{"formula": "a-SiO2 with an OH site density of 4.1 sites/nm²", "case": "reaction [C4H12NSi]* + Ru(chd)(CO)3 → [C4H12NSi]Ru(chd)(CO)2* + CO (Ru(chd)(CO)3 = tricarbonyl(1,3-cyclohexadiene)ruthenium) at a full inhibitor layer of bis(dimethylamino)dimethylsilane (bound by SiMe2(NMe2)2 + H* → SiC4H12N* + C2H7N; 2.1 per nm²), less one molecule per cell,, 10 Pa gas pressure, 1.45 nm² cell", "xc": "transition-state theory on rev-vdW-DF2//r2SCAN+rVV10", "remark": "not checked against measurements; an unconfirmed saddle; one patch of a glass that a learned potential made; the reference layer relaxed to a lower form; the slab has a lower form; with estimated vibrations", "log10 of the rate constant of the reaction from the adsorbed state in s⁻¹ (250 °C)": -4.8}
{"formula": "amorphous Si3N4 with 4.3 NH2 and 4.3 NH per 100 Å² of surface", "case": "reaction N-H* + Hf(MeCp)2Me(OMe) → N-Hf(MeCp)2Me* + MeOH (Hf(MeCp)2Me(OMe) = methoxo(methyl)bis(methylcyclopentadienyl)hafnium) at a full inhibitor layer of acetic acid (bound by AcOH + NH2* → C2H3O2* + NH3; 4.3 per nm²), less one molecule per cell,, 10 Pa gas pressure, 1.16 nm² cell", "xc": "transition-state theory on HSE06-D3(BJ)//r2SCAN+rVV10", "remark": "not checked against measurements; a spectator ligand has slipped on or left its metal; its edge-sharing tetrahedra may be unusually reactive; one patch of a glass that a learned potential made; the slab has a lower form; with estimated vibrations", "log10 of the rate constant of the reaction from the adsorbed state in s⁻¹ (250 °C)": -13.5}
{"formula": "bare Ru(0001) slab", "case": "reaction Ru(tmm)(CO)3 → C7H5O3Ru* + H* (by C-H scission; Ru(tmm)(CO)3 = tricarbonyl(trimethylenemethane)ruthenium) at a full inhibitor layer of methanesulfonic acid (bound by MeSO3H → CH3SO3* + ½ H2; 5.7 per nm²), 10 Pa gas pressure, 1.57 nm² cell", "xc": "transition-state theory on optB88-vdW//r2SCAN+rVV10", "remark": "not checked against measurements; a higher saddle may lie on the way; an inhibitor lifts off the surface, over an unknown barrier; includes a rearrangement of the surface; the inhibitors move aside, over an unknown barrier; with estimated vibrations", "log10 of the rate constant of the reaction from the adsorbed state in s⁻¹ (250 °C)": -12.0}